1. Mn2FeCo in P4mm, under biaxial strain of +1.5% in the (110) plane, other dimensions fixed: DFT (PBE) average nearest-neighbor distance 2.453 Å, distance from manganese to the closest atom in its first coordination shell 2.463 Å, distance from Mn to its farthest first-shell neighbor 2.529 Å